Calculated properties

PET-OMat-S (machine-learned potential) run on intermetallic Fe6CoPdNi2 [P4mm, no. 99], [100] axis strained by +3%, remaining dimensions unchanged finished: strain energy E_s = 6.620 meV atom⁻¹, uniaxial stress (tension positive) = 5.734 GPa
GGA-PBEsol run on ordered Hf0.75Zr0.25O2 [P-4m2, no. 115], -0.75% biaxial strain parallel to (100) finished: strain energy E_s = 1.410 meV atom⁻¹, direction-averaged in-plane stress σ_ip (positive for tension) = -2.452 GPa
GFN1-xTB (tight binding) run on ordered Sn0.1Si0.4Ge0.5 [Cm, no. 8], [010] axis strained uniaxially by -1.5% finished: strain energy E_s = 1.703 meV atom⁻¹, uniaxial stress (tension positive) = -1.513 GPa
LDA run on magnesium zinc chloride (Mg2ZnCl6) [C2/m, no. 12], +2% (100) biaxial strain, out-of-plane dimension fixed finished: strain energy E_s = 3.263 meV atom⁻¹, direction-averaged in-plane stress σ_ip (positive for tension) = 1.213 GPa
GGA-PBE run on AlB7N8 [Cm, no. 8], +1% biaxial strain parallel to (001) finished: strain energy E_s = 3.182 meV atom⁻¹, direction-averaged in-plane stress σ_ip (positive for tension) = 8.117 GPa
PET-OMat-S (machine-learned potential) run on hafnium manganese iron germanide (HfMn3Fe3Ge6) [P2, no. 3], [100] axis strained by +2%, remaining dimensions unchanged finished: strain energy E_s = 4.309 meV atom⁻¹, uniaxial stress (tension positive) = 4.922 GPa
PET-OMat-S (machine-learned potential) run on zinc-blende ZnS [F-43m, no. 216], -3.6% biaxial strain parallel to (001) finished: strain energy E_s = 15.76 meV atom⁻¹, direction-averaged in-plane stress σ_ip (positive for tension) = -3.556 GPa
GGA-PBE run on LuAlO3 [R3m], -1% biaxial strain in the (0001) plane finished: strain energy E_s = 1.869 meV atom⁻¹, direction-averaged in-plane stress σ_ip (positive for tension) = -2.439 GPa
r²SCAN run on ordered PbSe0.6Te0.4 [C2/m, no. 12], -2.4% (0001) biaxial strain, out-of-plane dimension fixed finished: strain energy E_s = 12.92 meV atom⁻¹, direction-averaged in-plane stress σ_ip (positive for tension) = -2.843 GPa
PET-MAD-S 1.6 (machine-learned potential) run on lanthanum copper oxyselenide [P4/nmm, no. 129], +3% (001) biaxial strain, out-of-plane dimension fixed finished: strain energy E_s = 18.74 meV atom⁻¹, direction-averaged in-plane stress σ_ip (positive for tension) = 5.176 GPa
GGA-PBEsol run on Cs2PtC2 [P-3m1], +3% uniaxial strain along [0001] finished: strain energy E_s = 20.39 meV atom⁻¹, uniaxial stress (tension positive) = 7.403 GPa
MACE-MPA-0+D3(BJ) (machine-learned potential) run on platinic oxide, freestanding sheet, strained +0.8% along both in-plane axes finished: strain energy E_s = 1.955 meV atom⁻¹, mean normal membrane stress (tension positive) = 1.328 N/m